According to SevenNet-l3i5 (machine-learned potential), the (11-20) facet of KGdOSe in R3m, #160 (3.8 Å slab) has a surface energy of 0.32 J/m². At the rev-vdW-DF2 level, the (100) facet of YScPb in I4/mmm, #139 (6.7 Å slab) (remark: doubtful: it includes the strain energy of another functional's geometry) shows a surface energy of 1.29 J/m².